DFT results

We ran r2SCAN on an In atom (bonded to 6 O; 2.73 Å from the defect) at an O vacancy holding two H (charge +2; as one H on metal and a hydroxyl; the missing O was bonded to 2 In, 1 Ga and 1 Zn; nearest metals In at 2.0 Å, In at 2.2 Å, Ga at 2.2 Å, Zn at 2.9 Å and Ga at 3.4 Å) in amorphous indium gallium zinc oxide with an atomic ratio of In:Ga:Zn = 3:1:2 (remark: such values missed their lab check, which had only other elements; a learned potential made the glass) and found that its C_Q(¹¹⁵In) is -166 MHz and its EFG asymmetry parameter η is 0.34.
We ran HSE06 on r2SCAN geometries (VASP) on the Cu interstitial at a (110) APB in GaSb (F-43m, #216) (q = +1) (remark: not checked against measurements) and found that its segregation energy at the lowest-energy site in the fault (negative = bound) is -0.071 eV.
When the gas-phase reaction TaCl5(thf) → TaCl5 + THF (thf: tetrahydrofuran) is calculated with a collision-limit estimate on ωB97M-V//PBE0-D3(BJ) (remark: not checked against measurements), the log10 k∞ (s⁻¹), upper bound, 200 °C is 7.1, the log10 k∞ (s⁻¹), upper bound, 300 °C is 9.1 and the log10 k∞ (s⁻¹), upper bound, 400 °C is 10.5.
When an arsenic-on-tantalum substitution (AsTa) in B-O5Ta2 is calculated with r2SCAN, the shortest As–O bond length, q = -2 is 1.77 Å and the As off-site displacement, q = -2 is 0.25 Å.
When w-GaN:B with B at 16.7% of cation sites ((0001) film under 0% biaxial strain, one quasirandom Ga40B8N48 supercell, lowest of the unconstrained polarization-reversal paths found, 48 f.u. reversed) is calculated with PBEsol (remark: not checked against measurements), the energy barrier to polarisation reversal, ΔEb is 108.3 meV per formula unit.
We ran B3LYP-D4/C-PCM on the second reaction intermediate for cleavage of the Si–N bond in Si(NH2)2F-NHSiH3 (silicon nitride cluster model) by HF2⁻ in aqueous solution (3 further explicit waters, etchant at 1 mol/L, associative path; at this point: adduct) and found that its d(Si–N) for the bond to the leaving group is 1.831 Å.
We ran optB88-vdW//rev-vdW-DF2 on Ru(10-15): cyclo[C(CH2CH2)CH(O)CHCHCHCH]* → cyclo[C(CHCH2)CH(O)CHCHCHCH]* + H* (remark: the same calculation in rev-vdW-DF2 missed its lab check) and found that its forward activation barrier from the adsorbed reactant is 0.50 eV.
We ran r2SCAN on a vacancy–tungsten defect pair (VZr–WHf) in HfO4Zr (Pc, #7) (ferroelectric orthorhombic phase with alternating (001) planes of Hf and Zr, q = -2) and found that its Q_Zr (Bader, single atom at r = 3.1 Å from the defect centre) is 2.66 e, its Q_O (Bader, single atom at r = 3.1 Å from the defect centre) is -1.32 e, its Q_O (Bader, single atom at r = 3.2 Å from the defect centre) is -1.28 e, its q_Bader(O) for one atom 3.6 Å from the defect center (lower of 2 distinct values at this distance) is -1.31 e, its Bader charge of one O atom 3.6 Å from the defect center (higher value of the 2 types at that distance) is -1.24 e and its Q_O (Bader, single atom at r = 3.7 Å from the defect centre) is -1.26 e.